First-principles data

TiCdNa2Se4 in Pc was studied in r²SCAN+rVV10, where its ΔEf equals -1.12 eV/atom.
Within r2SCAN, PbSr6GeO2 in R32 is found to have a ΔEf of -1.63 eV/atom.
Within r2SCAN, PtMo2 in P21/m (no spin) is found to have a ΔEf of -0.18 eV/atom.
Within r2SCAN, V4Ti3RhS14 in P3 is found to have a ΔEf of -1.22 eV/atom.